DFT results

Q: What does r2SCAN+D4 give for WTe₂ [Pmn2₁, No. 31]?
A: The density ρ is 9.15 g/cm³, the energy relative to the most stable decomposition products is -70 meV/atom and the total density of states (TDOS) at EF is 0.13 per eV per atom.
Measurements on it find a density of 9.43 g/cm³.

Task: estimate the r2SCAN+rVV10 result for CdZnSe2 [I-42d].
Answer: density ρ 5.53 g/cm³, energy relative to the most stable decomposition products 4 meV/atom and atomisation energy per atom 2.88 eV atom⁻¹

Q: What does r2SCAN+rVV10 give for TiCuKTe₃ [P2₁/m, No. 11]?
A: The density ρ is 5.30 g/cm³, the energy relative to the most stable decomposition products is 12 meV/atom and the atomisation energy per atom is 3.72 eV atom⁻¹.

Task: estimate the r2SCAN+rVV10 result for MgZnO2 [P3m1].
Answer: density ρ 4.31 g/cm³, energy relative to the most stable decomposition products 65 meV/atom and atomisation energy per atom 4.58 eV atom⁻¹